Computed values

formula & space group & case & method & remark & ordinary low-field Hall coefficient R$_{H}$ for B ∥ a at 295 K (negative for electrons) [×10⁻¹⁰ m³/C] & weak-field ordinary Hall constant at 295 K for a c-axis field (positive if hole-like) [×10⁻¹⁰ m³/C] & ordinary Hall coefficient R$_{0}$ in the weak-field limit at 295 K, averaged over directions (negative for electron-like carriers) [×10⁻¹⁰ m³/C] \\
\hline
KAu$_{4}$In$_{6}$ & P$\bar{6}$m2 & r2SCAN structure & PBEsol + Boltzmann transport with a constant relaxation time & the same calculation in r2SCAN missed its lab check on Hall coefficients for a constant mean free path & 1.23 & 7.69 & 3.38 \\